Relaxed structures from a DFT study of the step O-H* + ZnEt2 → O-ZnEt* + C2H6 on amorphous InGaZnO4 with 6.9 OH per nm²

They can include metastable forms, forms that only their symmetry keeps from distorting, and reference structures, such as a clean host or a free molecule. Many lattices were held, and may come from another functional. Learned potentials proposed many of the starting structures, and made any amorphous part.

A slab (2 C, 12 Ga, 18 H, 12 In, 55 O and 13 Zn atoms), relaxed in r2SCAN+rVV10 with the first 49 atoms held:
112
Lattice="10.829 0 0 0.3179 10.7511 0 0 0 25" pbc="T T F"
H 6.159 1.301 4.788
H 9.985 6.903 4.75
O 6.706 1.677 5.482
H 1.832 8.44 5.487
O 10.09 6.826 5.7
O 8.868 9.608 5.8
H 6.772 5.285 5.884
O 2.513 8.651 6.131
H 3.297 10.146 6.311
O 6.423 4.947 6.713
Zn 3.717 7.121 6.652
Zn 6.086 3.032 6.78
O 2.601 5.678 6.766
Zn 0.766 6.134 6.838
Ga 9.493 8.29 6.821
In 7.698 0.346 6.874
O 3.888 10.652 6.912
O 5.386 7.717 7.192
O 0.259 7.92 7.801
O 4.489 2.702 7.864
Ga 4.83 9.322 7.923
O 7.258 2.042 8.019
O 1.716 3.176 7.993
Zn 1.709 9.127 7.986
H 9.552 5.044 8.146
O 6.345 10.305 8.126
In 2.622 1.39 8.152
O 10.501 5.272 8.197
O 8.415 7.617 8.2
In 3.377 4.463 8.328
In 6.727 6.307 8.395
O 9.246 10.39 8.537
O 0.994 0.127 8.631
O 3.435 8.628 8.993
O 4.987 5.459 9.332
Ga 10.218 0.599 9.431
In 5.629 1.426 9.35
O 8.09 4.944 9.369
O 9.913 2.411 9.484
Zn 8.079 2.971 9.499
In 7.68 9.351 9.533
In 0.573 3.853 9.64
In 10.23 7.105 9.588
O 3.678 0.929 9.87
O 2.184 5.177 9.933
Zn 4.381 7.154 10.131
O 6.286 7.765 10.135
O 6.467 2.804 10.714
Zn 2.419 8.978 10.718
O 0.565 8.51 10.634
O 6.578 0.068 10.733
O 1.534 2.319 10.848
O 10.398 5.539 10.965
Zn 5.665 4.573 11.05
Ga 8.673 4.977 11.194
O 8.769 8.321 11.205
O 9.956 0.347 11.284
Ga 2.893 1.198 11.627
O 3.307 7.327 11.662
Ga 7.115 7.552 11.836
O 8.902 3.281 11.938
Ga 10.286 9.339 11.855
In 2.3 5.442 12.018
O 7.172 5.717 11.975
O 3.02 10.115 12.093
In 10.772 2.175 12.209
In 6.546 1.263 12.354
O 4.255 4.615 12.42
O 4.454 1.646 12.645
Zn 4.095 8.634 12.911
O 6.004 8.49 12.961
O 0.966 4.068 13.173
O 1.657 1.384 13.261
Ga 4.717 3.244 13.531
O 1.232 6.644 13.527
O 10.817 9.629 13.61
Ga 8.395 3.356 13.743
O 7.442 0.053 13.837
O 6.594 2.945 13.78
H 1.792 7.287 14.014
Zn 1.907 10.332 13.979
O 9.743 2.133 14.214
O 9.104 4.979 14.217
O 8.398 7.935 14.233
Ga 7.032 9.194 14.336
Ga 0.194 5.309 14.403
Zn 9.25 0.323 14.511
O 2.905 8.692 14.503
In 1.47 2.623 14.915
Zn 10.264 8.424 15.025
O 3.622 3.203 15.057
Ga 8.44 6.377 15.23
H 3.391 8.759 15.334
H 3.721 3.971 15.632
O 1.405 0.7 15.797
O 10.287 6.65 15.751
O 0.855 4.346 15.902
O 6.071 9.044 15.879
O 9.953 10.039 16.14
O 7.067 6.056 16.329
H 0.652 0.451 16.351
H 5.98 9.873 16.357
H 6.588 6.887 16.467
H 9.295 9.965 16.837
Zn 0.235 5.429 17.3
H 10.387 8.182 18.448
H 8.902 7.232 18.483
C 9.857 7.395 18.993
C 10.683 6.107 19.064
H 10.148 5.337 19.629
H 0.794 6.278 19.597
H 9.63 7.785 19.992

A slab (2 C, 12 Ga, 18 H, 12 In, 55 O and 13 Zn atoms), relaxed in rev-vdW-DF2 with the first 49 atoms held:
112
Lattice="10.829 0 0 0.3179 10.7511 0 0 0 25" pbc="T T F"
H 6.159 1.301 4.788
H 9.985 6.903 4.75
O 6.706 1.677 5.482
H 1.832 8.44 5.487
O 10.09 6.826 5.7
O 8.868 9.608 5.8
H 6.772 5.285 5.884
O 2.513 8.651 6.131
H 3.297 10.146 6.311
O 6.423 4.947 6.713
Zn 3.717 7.121 6.652
Zn 6.086 3.032 6.78
O 2.601 5.678 6.766
Zn 0.766 6.134 6.838
Ga 9.493 8.29 6.821
In 7.698 0.346 6.874
O 3.888 10.652 6.912
O 5.386 7.717 7.192
O 0.259 7.92 7.801
O 4.489 2.702 7.864
Ga 4.83 9.322 7.923
O 7.258 2.042 8.019
O 1.716 3.176 7.993
Zn 1.709 9.127 7.986
H 9.552 5.044 8.146
O 6.345 10.305 8.126
In 2.622 1.39 8.152
O 10.501 5.272 8.197
O 8.415 7.617 8.2
In 3.377 4.463 8.328
In 6.727 6.307 8.395
O 9.246 10.39 8.537
O 0.994 0.127 8.631
O 3.435 8.628 8.993
O 4.987 5.459 9.332
Ga 10.218 0.599 9.431
In 5.629 1.426 9.35
O 8.09 4.944 9.369
O 9.913 2.411 9.484
Zn 8.079 2.971 9.499
In 7.68 9.351 9.533
In 0.573 3.853 9.64
In 10.23 7.105 9.588
O 3.678 0.929 9.87
O 2.184 5.177 9.933
Zn 4.381 7.154 10.131
O 6.286 7.765 10.135
O 6.467 2.804 10.714
Zn 2.419 8.978 10.718
O 0.55 8.515 10.664
O 6.55 0.052 10.758
O 1.535 2.329 10.896
O 10.409 5.537 10.985
Zn 5.642 4.561 11.075
Ga 8.672 4.973 11.215
O 9.945 0.351 11.308
O 8.753 8.313 11.27
Ga 2.904 1.194 11.656
O 3.304 7.318 11.671
Ga 7.08 7.541 11.849
Ga 10.285 9.343 11.92
O 8.896 3.287 12.009
In 2.281 5.435 12.05
O 7.158 5.701 12.004
O 3.019 10.108 12.111
In 10.77 2.177 12.272
In 6.566 1.261 12.39
O 4.255 4.623 12.473
O 4.462 1.642 12.693
O 6.005 8.422 13.047
Zn 4.081 8.613 12.952
O 0.965 4.076 13.243
O 1.648 1.365 13.332
Ga 4.716 3.245 13.596
O 1.238 6.673 13.583
O 10.769 9.618 13.707
O 6.602 2.939 13.845
Ga 8.401 3.408 13.834
O 7.423 0.023 13.895
H 1.82 7.294 14.097
Zn 1.897 10.317 14.073
O 9.743 2.16 14.31
O 9.102 5.055 14.301
Ga 0.217 5.339 14.491
Ga 6.898 9.228 14.48
Zn 9.2 0.35 14.61
O 2.926 8.686 14.575
O 8.272 8.015 14.77
In 1.472 2.606 15.007
O 3.65 3.185 15.153
Zn 10.233 8.477 15.218
H 3.531 8.844 15.332
Ga 8.471 6.338 15.515
H 3.725 3.984 15.708
O 5.612 9.384 15.786
O 1.461 0.689 15.92
O 10.347 6.668 15.906
O 0.903 4.361 15.987
H 5.539 10.298 16.112
O 10.047 10.165 16.286
H 0.652 0.438 16.417
O 7.266 5.647 16.668
H 6.689 6.347 17.021
H 9.392 10.118 17.003
Zn 0.364 5.417 17.448
H 10.372 8.119 18.721
H 8.984 7.025 18.906
C 10.924 6.063 19.257
C 9.98 7.271 19.308
H 1.081 6.317 19.681
H 10.529 5.231 19.862
H 9.837 7.628 20.344

A slab (2 C, 12 Ga, 18 H, 12 In, 55 O and 13 Zn atoms), relaxed in PBEsol with the first 49 atoms held:
112
Lattice="10.829 0 0 0.3179 10.7511 0 0 0 25" pbc="T T F"
H 6.159 1.301 4.788
H 9.985 6.903 4.75
O 6.706 1.677 5.482
H 1.832 8.44 5.487
O 10.09 6.826 5.7
O 8.868 9.608 5.8
H 6.772 5.285 5.884
O 2.513 8.651 6.131
H 3.297 10.146 6.311
O 6.423 4.947 6.713
Zn 3.717 7.121 6.652
Zn 6.086 3.032 6.78
O 2.601 5.678 6.766
Zn 0.766 6.134 6.838
Ga 9.493 8.29 6.821
In 7.698 0.346 6.874
O 3.888 10.652 6.912
O 5.386 7.717 7.192
O 0.259 7.92 7.801
O 4.489 2.702 7.864
Ga 4.83 9.322 7.923
O 7.258 2.042 8.019
O 1.716 3.176 7.993
Zn 1.709 9.127 7.986
H 9.552 5.044 8.146
O 6.345 10.305 8.126
In 2.622 1.39 8.152
O 10.501 5.272 8.197
O 8.415 7.617 8.2
In 3.377 4.463 8.328
In 6.727 6.307 8.395
O 9.246 10.39 8.537
O 0.994 0.127 8.631
O 3.435 8.628 8.993
O 4.987 5.459 9.332
Ga 10.218 0.599 9.431
In 5.629 1.426 9.35
O 8.09 4.944 9.369
O 9.913 2.411 9.484
Zn 8.079 2.971 9.499
In 7.68 9.351 9.533
In 0.573 3.853 9.64
In 10.23 7.105 9.588
O 3.678 0.929 9.87
O 2.184 5.177 9.933
Zn 4.381 7.154 10.131
O 6.286 7.765 10.135
O 6.467 2.804 10.714
Zn 2.419 8.978 10.718
O 0.564 8.511 10.636
O 6.569 0.067 10.741
O 1.527 2.314 10.857
O 10.402 5.537 10.964
Zn 5.669 4.569 11.054
Ga 8.676 4.975 11.191
O 8.766 8.317 11.211
O 9.947 0.349 11.284
Ga 2.895 1.193 11.629
O 3.303 7.321 11.655
Ga 7.108 7.539 11.835
Ga 10.287 9.341 11.854
O 8.903 3.295 11.967
In 2.303 5.425 12.028
O 7.175 5.707 11.982
O 3.029 10.107 12.096
In 10.766 2.176 12.224
In 6.54 1.251 12.374
O 4.269 4.619 12.431
O 4.452 1.639 12.655
Zn 4.096 8.615 12.907
O 6.003 8.452 12.985
O 0.956 4.055 13.196
O 1.653 1.368 13.267
Ga 4.71 3.237 13.539
O 1.277 6.615 13.561
O 10.804 9.622 13.615
O 6.591 2.925 13.799
Ga 8.391 3.362 13.773
O 7.393 0.031 13.898
H 1.847 7.283 14.04
Zn 1.894 10.321 13.989
O 9.724 2.11 14.224
O 9.101 4.96 14.329
O 8.417 7.927 14.304
Ga 0.217 5.301 14.444
Ga 7.019 9.148 14.375
Zn 9.213 0.303 14.509
O 2.886 8.661 14.482
In 1.466 2.593 14.936
Zn 10.281 8.422 15.047
O 3.623 3.189 15.071
Ga 8.467 6.381 15.338
H 3.385 8.721 15.319
H 3.669 4.004 15.604
O 1.411 0.666 15.814
O 10.338 6.654 15.8
O 0.899 4.332 15.932
O 6.014 8.933 15.889
O 10.052 10.074 16.145
H 0.576 0.395 16.261
H 5.985 9.729 16.446
O 7.122 6.189 16.493
H 6.641 7.05 16.506
H 9.431 10.017 16.89
Zn 0.289 5.389 17.348
H 8.907 7.031 18.733
H 10.341 8.079 18.663
C 10.791 5.991 19.143
C 9.891 7.223 19.196
H 0.939 6.189 19.621
H 10.344 5.15 19.704
H 9.706 7.549 20.238
